Computed values

At the r²SCAN level, ruthenium metal (Ru) [P6_3/mmc] (sheared along [-1-123] on (11-22), cell otherwise free to relax) (remark: not checked against measurements; in r2SCAN an instability sets in before the peak) shows an engineering shear strain γ at the ideal shear strength of 15.1 %.
At the RPBE level, Ni2Al3 [P-3m1] (D5₁₃, shear plane (11-20), shear direction [0001], other five stress components held at zero) (remark: not checked against measurements; the indices depend on the axes' setting, which may be turned 180° about c from the usual one) shows an engineering shear strain γ at the ideal shear strength of 19.2 %.
According to RPBE, Mo5Si3 [I4/mcm] (W5Si3-type structure, in shear on (010) along [001], other stresses relaxed) (remark: not checked against measurements) has an engineering shear strain γ at the ideal shear strength of 24.5 %.
According to r²SCAN, CoAl [Pm-3m] (in shear on (112) along [-1-11], other stresses relaxed) (remark: not checked against measurements) has an engineering shear strain γ at the ideal shear strength of 28 %.
According to PBEsol, beryllium telluride (BeTe) [F-43m] (sheared along [-1-12] on (111), cell otherwise free to relax) (remark: not checked against measurements) has an engineering shear strain γ at the ideal shear strength of 32.4 %.